DFT results

LDA run on W2TiS2Se4 in P3m1, -3.6% [11-20] uniaxial strain finished: electronic DOS in a window of about ±0.2 eV centered on the Fermi energy = 0.221 states/eV per atom
HSE06 run on Ba2ZnAl in Imm2 (remark: doubtful) finished: electronic DOS in a window of about ±0.2 eV centered on the Fermi energy = 0.492 states/eV per atom
r2SCAN run on CoAuIn in Imma (remark: doubtful) finished: electronic DOS in a window of about ±0.2 eV centered on the Fermi energy = 0.523 states/eV per atom
r2SCAN run on BF2 in Fm-3m finished: electronic DOS in a window of about ±0.2 eV centered on the Fermi energy = 0.678 states/eV per atom, avg. Fermi velocity v_F = 2.184 10⁵ m/s
HSE12s run on SrMgAg2In2 in P-3m1, +0.5% biaxial strain in the (0001) plane finished: electronic DOS in a window of about ±0.2 eV centered on the Fermi energy = 0.389 states/eV per atom, elastic strain energy = 0.516 meV/atom, average in-plane stress (tensile positive) = 0.616 GPa
LDA run on Hf2GeAs3 in P-4m2 finished: electronic DOS in a window of about ±0.2 eV centered on the Fermi energy = 0.310 states/eV per atom
HSE06 run on MnPt4CoNi3 in Imm2, under biaxial strain of +1% in the (001) plane finished: electronic DOS in a window of about ±0.2 eV centered on the Fermi energy = 0.417 states/eV per atom, spin polarisation in the vicinity of the Fermi level = -13.41 %, largest on-site spin moment = 4.130 μB
r²SCAN+rVV10 run on MoAs2 in C2/m finished: electronic DOS in a window of about ±0.2 eV centered on the Fermi energy = 0.327 states/eV per atom
optB86b-vdW run on Sr2Pd3CuBi4 in P-4m2, -2.4% uniaxial strain along [100] finished: electronic DOS in a window of about ±0.2 eV centered on the Fermi energy = 0.450 states/eV per atom
GFN1-xTB (tight binding) run on Si2C3 in Imm2 finished: electronic DOS in a window of about ±0.2 eV centered on the Fermi energy = 0.204 states/eV per atom
PBEsol run on L12 TiRh3 finished: electronic DOS in a window of about ±0.2 eV centered on the Fermi energy = 0.920 states/eV per atom, avg. Fermi velocity v_F = 4.056 10⁵ m/s
PBEsol run on FePd6Ni2 in Fmmm, under biaxial strain of -1.2% in the (001) plane finished: electronic DOS in a window of about ±0.2 eV centered on the Fermi energy = 0.891 states/eV per atom, spin polarisation in the vicinity of the Fermi level = -53.35 %, largest on-site spin moment = 3.140 μB, elastic strain energy = 3.090 meV/atom, average in-plane stress (tensile positive) = -3.149 GPa
SCAN+rVV10 run on FeRhPd in P4/nmm finished: electronic DOS in a window of about ±0.2 eV centered on the Fermi energy = 0.880 states/eV per atom, spin polarisation in the vicinity of the Fermi level = -16.57 %, largest on-site spin moment = 3.207 μB
TPSS run on MgV2B6 in P6/mmm finished: electronic DOS in a window of about ±0.2 eV centered on the Fermi energy = 0.259 states/eV per atom
LDA run on In3Ba2SrAsSb2 in Amm2 finished: electronic DOS in a window of about ±0.2 eV centered on the Fermi energy = 0.439 states/eV per atom
HSE06 run on Fe5Ga4Si in P4/mmm, in the Fe5Al4Si lattice finished: electronic DOS in a window of about ±0.2 eV centered on the Fermi energy = 0.303 states/eV per atom, spin polarisation in the vicinity of the Fermi level = -23.51 %, largest on-site spin moment = 2.723 μB
optB88-vdW run on Ru4CoAu4 in I4/mmm, under biaxial strain of -1.2% in the (100) plane finished: electronic DOS in a window of about ±0.2 eV centered on the Fermi energy = 1.231 states/eV per atom, spin polarisation in the vicinity of the Fermi level = -26.18 %, largest on-site spin moment = 1.802 μB
LDA run on rocksalt HgSe, initially in the B1 phase finished: electronic DOS in a window of about ±0.2 eV centered on the Fermi energy = 0.508 states/eV per atom, avg. Fermi velocity v_F = 7.141 10⁵ m/s
HSE06 run on Ti2NbMo3 in R-3m finished: electronic DOS in a window of about ±0.2 eV centered on the Fermi energy = 0.460 states/eV per atom, Hill shear modulus = 70.44 GPa, Young's modulus (Voigt–Reuss–Hill average) = 189.2 GPa, c11 = 310.2 GPa, c12 = 165.3 GPa, c13 = 136.6 GPa
PBEsol run on body-centered cubic Si in Im-3m finished: electronic DOS in a window of about ±0.2 eV centered on the Fermi energy = 0.446 states/eV per atom, avg. Fermi velocity v_F = 18.35 10⁵ m/s
PBEsol run on TiGa3 in Pm-3m, on the lattice of TiAl3 finished: electronic DOS in a window of about ±0.2 eV centered on the Fermi energy = 0.574 states/eV per atom, avg. Fermi velocity v_F = 5.366 10⁵ m/s
PBEsol run on In2Al2NAs3 in Amm2, +4.5% shear, axes [100] and [001] (remark: doubtful: the average over energy may be far from the value at the Fermi level itself, and can even change the other way) finished: electronic DOS in a window of about ±0.2 eV centered on the Fermi energy = 0.132 states/eV per atom
PBEsol run on Zr3Ru2Si4 in C2/m finished: electronic DOS in a window of about ±0.2 eV centered on the Fermi energy = 0.487 states/eV per atom
PBEsol+SOC run on SmCoSn in P4/nmm finished: electronic DOS in a window of about ±0.2 eV centered on the Fermi energy = 3.880 states/eV per atom, largest on-site spin moment = 5.401 μB, max. abs. orbital moment on a single atom = 2.124 μB